compound & symmetry & case & method & remark & isotropic ⁷³Ge hyperfine constant [MHz] & anisotropic ⁷³Ge hyperfine coupling constant b (A∥ = a + 2b) [MHz] \\
\hline
diamond-cubic Ge & Fd-3m & interstitial Co, at the measured lattice, charge +1, spin 1, about Td symmetry, nucleus: Ge with 4 Ge at 2.45 to 2.49 Å and 1 Co at 2.85 Å, 2.85 Å from the atom with the most spin, mean of 6 alike & DD-PBE0 on HSE06 geometries & the isotropic part lacks core polarization & -5.41 & 0.21 \\